Relaxed structures from a DFT study of interstitial O at the threading edge (a-type) dislocation in GaN (P63mc)

They can include metastable forms and reference structures, such as a clean host or a free molecule. Learned potentials proposed many of the starting structures, and made any amorphous part.

The defect in the dipole's cell (Ga340N340O, charge +1, net moment 1 μB), relaxed in r2SCAN:
681
Lattice="27.1075 0 -0.0001 1.6682 27.6389 -0.0003 0 0 10.3674" pbc="T T T"
Ga 19.535 0.19 0.001
Ga 22.93 0.302 0.003
Ga 26.319 0.452 0.002
Ga 2.6 0.609 0
Ga 21.154 8.389 -0.001
Ga 19.599 11.155 0
Ga 22.671 11.197 0.003
Ga 25.709 11.352 0.001
Ga 21.121 13.927 0.005
Ga 24.131 14.089 0.005
Ga 27.12 14.309 0.003
Ga 22.558 16.809 0.012
Ga 25.53 17.055 0.013
Ga 1.433 17.253 0.006
Ga 4.49 17.38 0
Ga 23.84 19.801 0.018
Ga 26.882 19.971 0.01
Ga 2.88 20.104 0.004
Ga 6.016 20.171 -0.001
Ga 24.943 22.615 0.004
Ga 28.225 22.77 0.004
Ga 4.377 22.879 0
Ga 19.521 25.073 0.004
Ga 22.996 25.205 0.004
Ga 26.399 25.366 0.006
Ga 2.653 25.515 0.002
Ga 20.93 19.529 0.055
N 20.111 21.285 0.093
N 18.018 8.403 1.946
N 21.152 8.392 1.948
N 14.915 8.51 1.944
N 24.287 8.471 1.948
N 27.387 8.632 1.944
N 11.886 8.712 1.938
N 3.289 8.853 1.929
N 9.05 9.111 1.897
N 6.105 9.224 1.881
N 19.601 11.167 1.94
N 22.666 11.208 1.944
N 16.551 11.251 1.937
N 25.702 11.367 1.943
N 13.553 11.454 1.935
N 1.59 11.587 1.937
N 10.625 11.755 1.922
N 4.53 11.858 1.918
N 7.596 11.927 1.915
N 21.12 13.94 1.937
N 18.093 13.976 1.929
N 24.125 14.096 1.944
N 15.111 14.193 1.93
N 27.106 14.332 1.945
N 12.15 14.459 1.929
N 2.985 14.552 1.935
N 9.123 14.63 1.928
N 6.042 14.658 1.93
N 19.609 16.663 1.919
N 22.574 16.791 1.944
N 16.653 16.907 1.918
N 13.691 17.187 1.928
N 1.425 17.271 1.946
N 4.487 17.393 1.94
N 7.579 17.422 1.936
N 10.66 17.356 1.933
O 21.052 19.365 1.948
N 18.257 19.555 1.879
N 15.32 19.906 1.922
N 2.884 20.108 1.949
N 12.264 20.078 1.934
N 6.018 20.173 1.944
N 9.154 20.164 1.94
N 17.359 22.507 1.913
N 21.92 22.558 1.924
N 14.095 22.728 1.937
N 10.855 22.86 1.947
N 16.177 0.199 1.969
N 19.532 0.151 1.971
N 22.924 0.262 1.967
N 12.762 0.409 1.964
N 26.316 0.416 1.963
N 2.598 0.576 1.964
N 9.351 0.63 1.967
N 5.983 0.696 1.968
N 17.874 2.892 1.962
N 21.189 2.896 1.963
N 14.542 2.986 1.963
N 24.538 2.999 1.961
N 0.806 3.145 1.96
N 11.14 3.193 1.966
N 4.22 3.322 1.965
N 7.68 3.441 1.978
N 19.545 5.618 1.956
N 16.286 5.663 1.957
N 22.806 5.655 1.956
N 12.991 5.796 1.961
N 26.097 5.768 1.957
N 2.32 5.935 1.958
N 9.595 6.064 1.972
N 5.742 6.208 1.967
N 25.524 17.076 1.956
N 23.853 19.798 1.963
N 26.894 19.98 1.953
N 24.991 22.6 1.968
N 28.24 22.757 1.959
N 4.38 22.867 1.954
N 7.62 22.906 1.951
N 19.52 25.014 1.987
N 22.999 25.163 1.976
N 16.035 25.27 1.963
N 26.402 25.335 1.967
N 2.653 25.488 1.961
N 12.635 25.491 1.958
N 5.987 25.599 1.96
N 9.301 25.605 1.959
Ga 19.529 2.015 2.593
Ga 16.192 2.063 2.591
Ga 22.888 2.107 2.593
Ga 26.261 2.249 2.593
Ga 12.801 2.257 2.592
Ga 2.549 2.416 2.594
Ga 9.372 2.488 2.596
Ga 5.966 2.557 2.595
Ga 17.904 4.739 2.591
Ga 21.182 4.743 2.591
Ga 14.609 4.832 2.59
Ga 24.48 4.837 2.591
Ga 0.699 4.977 2.59
Ga 11.241 5.032 2.596
Ga 4.1 5.161 2.592
Ga 7.719 5.301 2.634
Ga 16.429 7.503 2.592
Ga 19.58 7.459 2.592
Ga 22.744 7.495 2.593
Ga 13.319 7.626 2.592
Ga 25.895 7.601 2.592
Ga 1.884 7.75 2.591
Ga 10.289 7.838 2.595
Ga 4.871 7.956 2.588
Ga 18.051 10.235 2.592
Ga 21.145 10.223 2.594
Ga 14.989 10.346 2.589
Ga 24.231 10.304 2.595
Ga 27.274 10.468 2.592
Ga 11.986 10.555 2.586
Ga 3.158 10.684 2.586
Ga 9.066 10.914 2.587
Ga 6.076 10.999 2.583
Ga 19.596 12.983 2.592
Ga 22.664 13.027 2.597
Ga 16.542 13.075 2.586
Ga 25.686 13.197 2.595
Ga 13.549 13.292 2.583
Ga 1.564 13.423 2.59
Ga 10.59 13.572 2.585
Ga 4.54 13.661 2.588
Ga 7.576 13.724 2.586
Ga 21.124 15.733 2.601
Ga 18.063 15.777 2.582
Ga 24.133 15.91 2.601
Ga 15.087 16.022 2.579
Ga 27.096 16.168 2.597
Ga 12.124 16.287 2.582
Ga 2.99 16.372 2.593
Ga 9.102 16.446 2.586
Ga 6.04 16.473 2.589
Ga 19.597 18.421 2.592
Ga 22.574 18.569 2.621
Ga 16.671 18.719 2.574
Ga 25.454 18.911 2.606
Ga 13.729 19.02 2.578
Ga 1.376 19.1 2.597
Ga 4.468 19.218 2.591
Ga 7.583 19.248 2.587
Ga 10.682 19.183 2.584
Ga 18.613 21.26 2.61
Ga 23.464 21.585 2.616
Ga 15.614 21.721 2.577
Ga 26.672 21.8 2.594
Ga 2.788 21.935 2.591
Ga 12.427 21.904 2.578
Ga 6.008 22.003 2.588
Ga 9.22 21.994 2.584
Ga 17.689 24.326 2.59
Ga 21.307 24.257 2.623
Ga 24.767 24.423 2.595
Ga 14.268 24.558 2.582
Ga 28.127 24.584 2.593
Ga 4.345 24.701 2.59
Ga 7.641 24.742 2.587
Ga 10.935 24.695 2.584
Ga 19.515 26.921 2.594
Ga 22.928 27.018 2.593
Ga 16.089 27.119 2.59
Ga 26.33 27.166 2.595
Ga 2.608 27.321 2.593
Ga 12.678 27.337 2.588
Ga 5.979 27.443 2.591
Ga 9.318 27.452 2.59
Ga 7.543 8.415 2.715
N 17.907 4.753 4.549
N 21.183 4.759 4.548
N 24.476 4.857 4.547
N 0.689 4.998 4.548
N 16.436 7.501 4.537
N 19.581 7.461 4.539
N 22.74 7.498 4.539
N 13.333 7.616 4.532
N 25.883 7.6 4.536
N 1.857 7.738 4.528
N 10.313 7.814 4.525
N 4.827 7.927 4.513
N 7.528 8.125 4.516
N 18.048 10.228 4.533
N 21.145 10.218 4.536
N 14.981 10.331 4.529
N 24.234 10.296 4.536
N 11.973 10.533 4.526
N 27.276 10.452 4.533
N 3.16 10.667 4.523
N 9.046 10.865 4.507
N 6.084 10.962 4.498
N 19.593 12.978 4.529
N 22.671 13.019 4.535
N 16.528 13.06 4.523
N 25.695 13.183 4.536
N 13.53 13.271 4.523
N 1.575 13.404 4.532
N 10.57 13.545 4.518
N 4.551 13.64 4.519
N 7.571 13.702 4.514
N 21.127 15.731 4.531
N 18.05 15.767 4.512
N 24.137 15.905 4.539
N 15.075 16.005 4.517
N 27.101 16.151 4.54
N 12.111 16.266 4.522
N 2.997 16.357 4.532
N 9.095 16.431 4.523
N 6.042 16.46 4.526
N 19.602 18.422 4.486
N 22.534 18.594 4.531
N 16.685 18.713 4.5
N 25.434 18.898 4.55
N 13.734 19.005 4.52
N 1.37 19.09 4.543
N 4.468 19.212 4.538
N 7.583 19.242 4.533
N 10.683 19.173 4.529
N 18.812 21.321 4.476
N 15.665 21.725 4.536
N 12.443 21.906 4.538
N 6.007 22.009 4.544
N 9.226 21.998 4.541
N 14.276 24.574 4.548
N 10.94 24.711 4.548
N 7.644 24.757 4.549
N 19.53 2.034 4.557
N 16.191 2.083 4.557
N 22.887 2.135 4.553
N 12.799 2.285 4.557
N 26.257 2.279 4.553
N 2.547 2.445 4.557
N 9.37 2.51 4.565
N 5.968 2.577 4.565
N 14.614 4.849 4.55
N 11.243 5.057 4.558
N 4.092 5.186 4.556
N 7.705 5.313 4.589
N 23.379 21.589 4.575
N 26.641 21.8 4.558
N 2.777 21.941 4.55
N 21.303 24.247 4.579
N 17.697 24.342 4.558
N 24.748 24.443 4.564
N 28.117 24.603 4.556
N 4.344 24.718 4.552
N 19.516 26.932 4.567
N 22.925 27.047 4.558
N 16.088 27.146 4.557
N 26.325 27.196 4.557
N 2.606 27.349 4.555
N 12.677 27.361 4.555
N 5.98 27.466 4.556
N 9.319 27.473 4.556
Ga 18.252 19.602 5.136
Ga 17.432 22.494 5.142
Ga 16.168 0.236 5.183
Ga 19.532 0.19 5.189
Ga 22.934 0.308 5.19
Ga 12.753 0.445 5.182
Ga 26.32 0.453 5.187
Ga 2.6 0.609 5.184
Ga 5.981 0.719 5.182
Ga 9.346 0.655 5.181
Ga 17.874 2.917 5.182
Ga 21.192 2.925 5.183
Ga 14.538 3.015 5.18
Ga 24.542 3.032 5.182
Ga 0.806 3.177 5.181
Ga 11.135 3.227 5.18
Ga 4.22 3.359 5.179
Ga 7.676 3.454 5.181
Ga 19.548 5.63 5.18
Ga 16.29 5.674 5.178
Ga 22.807 5.669 5.18
Ga 12.995 5.807 5.174
Ga 26.093 5.782 5.176
Ga 2.313 5.947 5.169
Ga 9.588 6.083 5.169
Ga 5.752 6.251 5.162
Ga 18.019 8.398 5.182
Ga 21.153 8.388 5.183
Ga 14.917 8.497 5.181
Ga 24.287 8.465 5.183
Ga 27.381 8.617 5.181
Ga 11.887 8.69 5.18
Ga 3.276 8.831 5.175
Ga 9.008 9.052 5.165
Ga 6.121 9.171 5.154
Ga 16.54 11.233 5.181
Ga 19.599 11.154 5.185
Ga 22.672 11.194 5.188
Ga 25.711 11.348 5.186
Ga 13.538 11.43 5.176
Ga 1.597 11.564 5.18
Ga 10.599 11.724 5.173
Ga 4.544 11.83 5.173
Ga 7.588 11.901 5.172
Ga 21.123 13.92 5.192
Ga 18.078 13.954 5.182
Ga 24.139 14.075 5.195
Ga 15.089 14.168 5.174
Ga 27.123 14.307 5.187
Ga 12.125 14.432 5.174
Ga 3.001 14.529 5.182
Ga 6.045 14.642 5.178
Ga 9.109 14.61 5.176
Ga 19.589 16.631 5.19
Ga 22.587 16.761 5.218
Ga 16.635 16.889 5.17
Ga 25.541 17.052 5.199
Ga 13.672 17.162 5.172
Ga 1.438 17.252 5.191
Ga 10.648 17.339 5.177
Ga 4.493 17.38 5.184
Ga 7.576 17.411 5.179
Ga 23.862 19.778 5.234
Ga 15.319 19.889 5.162
Ga 26.892 19.968 5.202
Ga 2.884 20.103 5.189
Ga 12.263 20.067 5.174
Ga 6.018 20.171 5.183
Ga 9.154 20.16 5.179
Ga 24.98 22.621 5.215
Ga 14.108 22.736 5.17
Ga 28.232 22.771 5.193
Ga 4.379 22.879 5.185
Ga 7.621 22.916 5.18
Ga 10.858 22.869 5.176
Ga 19.498 25.065 5.203
Ga 23.025 25.233 5.208
Ga 16.026 25.304 5.181
Ga 26.407 25.369 5.194
Ga 2.655 25.515 5.187
Ga 12.631 25.516 5.178
Ga 5.988 25.62 5.183
Ga 9.3 25.625 5.18
Ga 21.847 22.555 5.331
Ga 21.009 19.264 5.357
N 12.763 0.407 7.148
N 26.317 0.417 7.147
N 2.598 0.576 7.147
N 17.873 2.895 7.146
N 21.189 2.9 7.146
N 14.542 2.987 7.147
N 24.541 3.003 7.144
N 0.807 3.146 7.144
N 11.14 3.192 7.15
N 4.22 3.322 7.149
N 19.545 5.62 7.14
N 16.286 5.664 7.141
N 22.807 5.657 7.14
N 12.991 5.796 7.145
N 26.098 5.77 7.14
N 2.32 5.936 7.142
N 18.018 8.405 7.13
N 21.152 8.394 7.132
N 14.915 8.51 7.128
N 24.287 8.474 7.132
N 27.387 8.634 7.128
N 11.885 8.712 7.121
N 3.289 8.854 7.112
N 9.049 9.11 7.081
N 6.105 9.224 7.065
N 19.601 11.17 7.124
N 22.665 11.214 7.128
N 16.551 11.252 7.12
N 25.7 11.373 7.128
N 13.553 11.453 7.118
N 1.589 11.588 7.121
N 10.624 11.755 7.106
N 4.53 11.858 7.102
N 7.595 11.927 7.099
N 21.118 13.95 7.122
N 18.09 13.977 7.113
N 24.119 14.113 7.132
N 15.109 14.191 7.113
N 27.105 14.334 7.128
N 12.149 14.459 7.113
N 2.984 14.552 7.119
N 9.122 14.63 7.112
N 6.042 14.659 7.113
N 19.595 16.67 7.103
N 22.561 16.837 7.143
N 16.647 16.906 7.103
N 25.523 17.079 7.137
N 13.687 17.187 7.113
N 1.424 17.272 7.13
N 4.486 17.393 7.124
N 7.578 17.423 7.12
N 10.658 17.356 7.116
N 18.216 19.57 7.065
N 15.302 19.907 7.101
N 26.89 19.98 7.14
N 2.882 20.108 7.133
N 12.258 20.078 7.116
N 6.016 20.173 7.128
N 9.152 20.165 7.123
N 17.428 22.483 7.121
N 14.113 22.725 7.128
N 28.229 22.755 7.145
N 4.377 22.866 7.139
N 7.62 22.906 7.135
N 10.86 22.859 7.132
N 16.041 25.262 7.148
N 2.652 25.487 7.146
N 12.638 25.489 7.142
N 5.987 25.598 7.144
N 9.302 25.604 7.143
N 16.176 0.202 7.153
N 19.533 0.158 7.156
N 22.929 0.274 7.151
N 9.351 0.629 7.151
N 5.983 0.696 7.151
N 7.68 3.441 7.162
N 9.595 6.064 7.156
N 5.742 6.208 7.151
N 20.966 19.57 7.154
N 23.86 19.81 7.155
N 21.691 22.448 7.169
N 24.959 22.598 7.159
N 19.514 25.027 7.169
N 23.008 25.192 7.162
N 26.401 25.335 7.151
Ga 16.655 18.721 7.741
Ga 18.776 21.248 7.733
Ga 15.652 21.711 7.742
Ga 19.529 2.018 7.776
Ga 16.192 2.064 7.775
Ga 22.89 2.112 7.778
Ga 12.802 2.256 7.776
Ga 26.261 2.25 7.777
Ga 2.549 2.416 7.778
Ga 9.373 2.487 7.78
Ga 5.966 2.556 7.779
Ga 17.904 4.741 7.774
Ga 21.183 4.745 7.775
Ga 14.609 4.833 7.774
Ga 24.481 4.839 7.775
Ga 0.699 4.978 7.774
Ga 11.241 5.032 7.779
Ga 4.1 5.161 7.776
Ga 7.72 5.3 7.818
Ga 16.429 7.504 7.775
Ga 19.58 7.46 7.776
Ga 22.744 7.497 7.777
Ga 13.319 7.626 7.776
Ga 25.895 7.603 7.776
Ga 1.884 7.752 7.775
Ga 10.289 7.837 7.778
Ga 4.871 7.956 7.771
Ga 18.051 10.237 7.775
Ga 21.145 10.226 7.778
Ga 14.989 10.346 7.773
Ga 24.23 10.308 7.779
Ga 27.272 10.471 7.776
Ga 11.985 10.554 7.769
Ga 3.157 10.685 7.769
Ga 9.066 10.914 7.77
Ga 6.075 10.999 7.766
Ga 19.596 12.989 7.776
Ga 22.662 13.034 7.782
Ga 16.541 13.075 7.77
Ga 25.68 13.207 7.78
Ga 13.548 13.291 7.766
Ga 1.562 13.424 7.774
Ga 10.589 13.572 7.768
Ga 4.539 13.661 7.772
Ga 7.575 13.723 7.77
Ga 18.059 15.781 7.77
Ga 21.119 15.752 7.783
Ga 24.117 15.938 7.79
Ga 15.083 16.02 7.761
Ga 27.091 16.171 7.781
Ga 12.122 16.287 7.766
Ga 2.988 16.372 7.777
Ga 9.101 16.446 7.77
Ga 6.039 16.474 7.773
Ga 19.599 18.449 7.775
Ga 22.481 18.669 7.818
Ga 25.437 18.915 7.794
Ga 13.721 19.022 7.761
Ga 1.371 19.101 7.782
Ga 4.466 19.219 7.775
Ga 7.581 19.248 7.771
Ga 10.679 19.184 7.767
Ga 23.354 21.606 7.787
Ga 26.646 21.8 7.782
Ga 2.781 21.935 7.775
Ga 12.436 21.902 7.76
Ga 6.007 22.003 7.771
Ga 9.222 21.994 7.767
Ga 21.324 24.226 7.781
Ga 17.706 24.319 7.767
Ga 24.755 24.425 7.781
Ga 14.274 24.556 7.765
Ga 28.122 24.583 7.778
Ga 4.344 24.7 7.774
Ga 7.641 24.742 7.771
Ga 10.937 24.695 7.768
Ga 19.518 26.922 7.777
Ga 22.933 27.025 7.783
Ga 16.093 27.116 7.771
Ga 26.329 27.167 7.779
Ga 2.608 27.321 7.777
Ga 12.679 27.335 7.772
Ga 5.979 27.442 7.774
Ga 9.319 27.452 7.773
Ga 7.543 8.415 7.899
N 19.531 2.036 9.741
N 16.19 2.086 9.741
N 22.888 2.134 9.739
N 12.799 2.286 9.741
N 26.258 2.279 9.737
N 2.547 2.445 9.741
N 9.37 2.51 9.749
N 5.968 2.577 9.749
N 14.613 4.85 9.734
N 17.907 4.753 9.733
N 21.183 4.759 9.732
N 24.476 4.857 9.731
N 0.689 4.998 9.732
N 11.243 5.057 9.742
N 4.092 5.186 9.739
N 16.436 7.501 9.721
N 19.582 7.461 9.723
N 22.741 7.498 9.723
N 13.333 7.616 9.716
N 25.883 7.6 9.719
N 1.856 7.739 9.712
N 10.312 7.813 9.708
N 4.827 7.928 9.697
N 7.528 8.125 9.7
N 18.048 10.228 9.716
N 21.145 10.219 9.719
N 14.981 10.33 9.713
N 24.233 10.297 9.72
N 11.972 10.532 9.71
N 27.274 10.455 9.716
N 3.159 10.668 9.707
N 9.045 10.865 9.691
N 6.083 10.963 9.681
N 19.593 12.978 9.713
N 22.668 13.022 9.718
N 16.527 13.059 9.707
N 25.689 13.19 9.72
N 13.527 13.268 9.707
N 1.572 13.405 9.716
N 10.569 13.545 9.702
N 4.549 13.64 9.703
N 7.57 13.702 9.698
N 21.121 15.735 9.711
N 18.05 15.765 9.7
N 24.116 15.924 9.726
N 15.065 15.998 9.7
N 27.094 16.153 9.725
N 12.107 16.266 9.705
N 2.994 16.357 9.716
N 9.093 16.431 9.707
N 6.039 16.46 9.71
N 19.577 18.421 9.691
N 16.639 18.697 9.674
N 25.42 18.9 9.738
N 13.721 19.006 9.705
N 1.365 19.091 9.728
N 4.465 19.212 9.722
N 7.581 19.242 9.717
N 10.678 19.173 9.712
N 18.855 21.306 9.682
N 15.691 21.713 9.707
N 26.634 21.804 9.743
N 2.775 21.941 9.734
N 12.45 21.904 9.72
N 6.007 22.009 9.728
N 9.228 21.998 9.724
N 17.709 24.344 9.741
N 21.304 24.283 9.749
N 14.282 24.573 9.732
N 28.116 24.604 9.741
N 4.343 24.718 9.736
N 10.941 24.71 9.731
N 7.644 24.757 9.733
N 22.926 27.045 9.749
N 16.09 27.148 9.739
N 26.325 27.196 9.741
N 2.606 27.349 9.739
N 12.678 27.36 9.739
N 5.98 27.466 9.74
N 9.319 27.472 9.739
N 7.705 5.313 9.773
N 22.468 18.643 9.753
N 23.367 21.608 9.75
N 24.743 24.449 9.75
N 19.513 26.943 9.752
Ga 5.752 6.252 10.346
Ga 9.008 9.052 10.348
Ga 6.12 9.172 10.338
Ga 18.193 19.524 10.33
Ga 17.393 22.523 10.338
Ga 14.114 22.735 10.347
Ga 16.169 0.238 10.366
Ga 12.754 0.446 10.365
Ga 5.981 0.719 10.366
Ga 9.346 0.654 10.365
Ga 17.874 2.917 10.365
Ga 21.193 2.925 10.366
Ga 14.538 3.016 10.364
Ga 24.541 3.03 10.366
Ga 0.806 3.177 10.364
Ga 11.135 3.227 10.363
Ga 4.219 3.359 10.362
Ga 7.676 3.454 10.364
Ga 19.548 5.63 10.364
Ga 16.29 5.674 10.362
Ga 22.807 5.669 10.363
Ga 12.995 5.807 10.357
Ga 26.093 5.782 10.36
Ga 2.313 5.948 10.352
Ga 9.588 6.082 10.353
Ga 18.019 8.398 10.365
Ga 14.916 8.496 10.365
Ga 24.287 8.466 10.366
Ga 27.38 8.618 10.364
Ga 11.887 8.69 10.364
Ga 3.276 8.832 10.359
Ga 16.54 11.232 10.364
Ga 13.537 11.428 10.36
Ga 1.596 11.565 10.364
Ga 10.598 11.723 10.356
Ga 4.544 11.83 10.357
Ga 7.588 11.901 10.355
Ga 18.078 13.954 10.364
Ga 15.086 14.163 10.358
Ga 12.124 14.431 10.358
Ga 2.999 14.53 10.366
Ga 6.044 14.642 10.361
Ga 9.108 14.61 10.36
Ga 19.594 16.649 10.366
Ga 16.626 16.871 10.352
Ga 13.668 17.16 10.355
Ga 10.645 17.339 10.36
Ga 7.574 17.411 10.363
Ga 15.3 19.887 10.351
Ga 12.256 20.067 10.359
Ga 9.151 20.16 10.363
Ga 21.63 22.458 10.361
Ga 7.621 22.916 10.364
Ga 10.86 22.87 10.359
Ga 16.028 25.311 10.364
Ga 12.632 25.516 10.362
Ga 5.988 25.62 10.366
Ga 9.3 25.625 10.364
